Simulation summary

r²SCAN predicts that Ti2FeNiIr2Ga2 [P-4m2] has a states at the Fermi level per eV per atom of its element (Ti 3d) of 0.43, a states at the Fermi level per eV per atom of its element (Fe 3d) of 0.56, a states at the Fermi level per eV per atom of its element (Ni 3d) of 0.80, a states at the Fermi level per eV per atom of its element (Ir 5d) of 0.35, a states at the Fermi level per eV per atom of its element (Ga 4s) of 0.024 and a states at the Fermi level per eV per atom of its element (Ga 4p) of 0.21.